First-principles data

DFT-r2SCAN run on rocksalt ZrC, Zr-site Co, 1 in 16 finished: density of states within about 0.4 eV of the Fermi level = 0.245 states/eV per atom
DFT-r2SCAN run on NbVW (#74), neutral W-site vacancy, 36-atom cell finished: density of states within about 0.4 eV of the Fermi level = 0.687 states/eV per atom
r²SCAN+D3(BJ)-ATM run on Ag₂In (#62) finished: density of states within about 0.4 eV of the Fermi level = 0.273 states/eV per atom
DFT-HSE06 run on BaPd₃Ge (#74), neutral Ge-site vacancy, 30-atom cell finished: density of states within about 0.4 eV of the Fermi level = 0.301 states/eV per atom
DFT-r2SCAN run on ZrS (#129), Zr-site Au, 1 in 16 finished: density of states within about 0.4 eV of the Fermi level = 0.519 states/eV per atom
DFT-PBEsol run on Sr₂Cu₂CoO₂Se₂ (#139) finished: density of states within about 0.4 eV of the Fermi level = 0.479 states/eV per atom, spin polarisation near the Fermi level = -64.76 %, largest spin moment on one atom = 1.850 μB
DFT (LDA) run on Ni6CoCu2In6 (R-3) finished: density of states within about 0.4 eV of the Fermi level = 0.766 states/eV per atom, spin polarisation near the Fermi level = -25.68 %, largest spin moment on one atom = 1.644 μB
DFT-PBEsol run on Hf₅TaRu₆ (#71), neutral antisite Ru on the Hf sublattice (site 2 of 3), 24-atom cell finished: density of states within about 0.4 eV of the Fermi level = 0.536 states/eV per atom
r²SCAN+SOC run on Ta₅NbC₆ (#164), neutral C-site vacancy (site 2 of 3), 48-atom cell finished: density of states within about 0.4 eV of the Fermi level = 0.320 states/eV per atom
DFT-PBEsol run on InAl5N5P (Cm) finished: density of states within about 0.4 eV of the Fermi level = 0.030 states/eV per atom
rVV10 run on alpha-SnO finished: density of states within about 0.4 eV of the Fermi level = 0.027 states/eV per atom
r²SCAN-L run on C49 TiSi2 (Cmcm), Ag substituting for Si (12-fold site), 1 in 20 finished: density of states within about 0.4 eV of the Fermi level = 0.322 states/eV per atom
vdW-DF3-opt1 run on YB6 (Pm-3m), Te substituting for B, 1 in 24 finished: density of states within about 0.4 eV of the Fermi level = 0.159 states/eV per atom
DFT-PBEsol run on ordered Ta₀.₂₅Nb₀.₇₅Al₃ (#10), neutral antisite Nb on the Al sublattice (site 6 of 6), 32-atom cell finished: density of states within about 0.4 eV of the Fermi level = 0.266 states/eV per atom
DFT-PBEsol run on CaV₄O₁₀ (#6), vanadium-site Zr (site 1 of 4), 1 in 8 finished: density of states within about 0.4 eV of the Fermi level = 0.242 states/eV per atom, spin polarisation near the Fermi level = 9.91 %, net spin moment of the cell = 0.535 μB, largest spin moment on one atom = 0.361 μB
DFT (LDA) run on IrGe₄ (#152), Ir-site Ru, 1 in 6 finished: density of states within about 0.4 eV of the Fermi level = 0.267 states/eV per atom
DFT-HSE06 run on Ti7Nb3Ga3Sb3 (P-62m), Pb substituting for Sb, 1 in 6 finished: density of states within about 0.4 eV of the Fermi level = 0.572 states/eV per atom
MVS run on LaPtSn₂ (#11), La-site Zr (15-fold site), 1 in 8 finished: density of states within about 0.4 eV of the Fermi level = 0.344 states/eV per atom
DFT-r2SCAN run on C15 NbCo2 (Fd-3m), Rh substituting for Co, 1 in 16 finished: density of states within about 0.4 eV of the Fermi level = 1.423 states/eV per atom
r²SCAN+rVV10 run on TaMoIr₂Co₄ (#38), neutral antisite Ir on the Mo sublattice, 32-atom cell finished: density of states within about 0.4 eV of the Fermi level = 0.680 states/eV per atom, spin polarisation near the Fermi level = -20.63 %, net spin moment of the cell = 15.73 μB, largest spin moment on one atom = 1.444 μB
DFT-HSE06 run on Y3Pd8Cu (Cm), neutral Pd vacancy (site 2 of 4), 36-atom cell finished: density of states within about 0.4 eV of the Fermi level = 0.326 states/eV per atom
DFT-r2SCAN run on Sr₅Ag₂In (#69), Sr-site Ba (9-fold site), 1 in 20 finished: density of states within about 0.4 eV of the Fermi level = 0.744 states/eV per atom
DFT-HSE06 run on Pd₂AsTe (#14) finished: density of states within about 0.4 eV of the Fermi level = 0.379 states/eV per atom
HSEsol run on PtAgCu8Al2 (P1) finished: density of states within about 0.4 eV of the Fermi level = 0.220 states/eV per atom